formula  case  theory  remark  ⁶⁷Zn quadrupolar coupling constant C_Q [MHz]  spin density integrated over the atom's Voronoi cell [electrons]
ZnO  Os_Zn, charge +3, spin 1/2, about Cs symmetry, nucleus: Zn with 3 O at 1.89 to 1.97 Å, 3.11 Å from the atom with the most spin  PBEsol on HSE06 geometries  -  51.5  0.015
sapphire (Al2O3)  (Zn_Al + Mg_Al) complex, charge -1, spin 1/2, about C1 symmetry, nucleus: Zn with 6 O at 1.92 to 2.13 Å, part of the defect, 2.08 Å from the atom with the most spin  DD-PBE0 on HSE06 geometries  HSE06, which gave the structure, may spread the hole too far  25.6  0.085